1. 4H-SiC, defect pair of silicon-site magnesium and silicon-site titanium (Mg<sub>Si</sub>–Ti<sub>Si</sub>), 4H polytype, charge -1, spin 1/2, on the quasi-cubic site of Si and the quasi-cubic site of Si, about C1 symmetry, nucleus: C with 4 Si at 1.88 to 1.90 Å, 2.88 Å from the atom with the most spin: r²SCAN on HSE06 geometries net spin on the atom (in its Voronoi cell) 0.056 electrons